DFT results

At the PET-OMat-S (machine-learned potential) level, tetragonal Ag1 Al5 Ti4 (space group P4/mmm, #123) shows a cell volume per atom of 16.3 A^3/atom.